* As2RhSc2 [P6_3/mmc]: r²SCAN ΔHf -1.26 eV atom⁻¹
* MgCo3P8O24 [C2]: r2SCAN+U ΔHf -2.35 eV atom⁻¹
* F3ORbV [Pbam]: r2SCAN+U ΔHf -3.00 eV atom⁻¹
* NiRh [C2/m]: r²SCAN ΔHf 0.03 eV atom⁻¹
* Ti5O [C2/c]: r²SCAN ΔHf -1.02 eV atom⁻¹
* CaLa3Sn2 [Ibam]: r²SCAN ΔHf -0.73 eV atom⁻¹
* MnNpO5Pb [P-1]: r2SCAN+U ΔHf -2.45 eV atom⁻¹
* Ga4Ir5Nb [P4/mmm]: r²SCAN ΔHf -0.51 eV atom⁻¹
* GeMnNi5 [P4/mmm]: r²SCAN ΔHf -0.12 eV atom⁻¹
* LaAl11 [I41/amd]: r²SCAN ΔHf -0.12 eV atom⁻¹
* AgPd2Y6 [Immm]: r²SCAN ΔHf -0.47 eV atom⁻¹
* Al12Pt6Sr [R-3m]: r²SCAN ΔHf -0.89 eV atom⁻¹